Computed values

r2SCAN+rVV10 predicts that the (021) surface of AsTeS3 (space group P21/c) (ending in S over S and As2S, from the bulk band edges) has an electron affinity χ of 5.02 eV.

hybrid DFT (HSE06) predicts that the (0 2 1) surface of RbMnCl3·2H2O (space group P-1) (terminated by Cl0.5H (out of ClH) over a half layer of RbMnClH2O2, 0.5 Cl (out of ClH) and ClH, from the bulk band edges) has an electron affinity χ of 1.52 eV.

DFT (r2SCAN) predicts that the (0 1 0) surface of MgBeO2 (space group Pna2_1) (terminated by O over MgBe, from the bulk band edges) has an electron affinity χ of 0.79 eV.

hybrid DFT (HSE06) predicts that the (100) surface of TiFeRhAl (space group F-43m) (ending in FeRh over TiAl, from the bulk band edges) has an electron affinity χ of 2.79 eV.

hybrid DFT (HSE06) predicts that the (100) surface of ScCrF6 (space group Fm-3m) (ending in F over ScCrF4, from the bulk band edges) has an electron affinity χ of 4.69 eV.

hybrid DFT (HSE06) gives the (1 0 -1) surface of Sc7V9O24 (space group P1) (terminated by Sc over Sc2O5, from the bulk band edges) an electron affinity χ of 1.84 eV.

DFT (r2SCAN) predicts that the (1 0 0) surface of CsC2O2 (space group C2/m) (terminated by Cs over 2 O, from the bulk band edges) has an electron affinity χ of 0.74 eV.

hybrid DFT (HSE06) gives the (1 0 0) surface of K3AuO (space group Pm-3m) (terminated by KAu over K2O, from the bulk band edges) an electron affinity χ of 1.96 eV.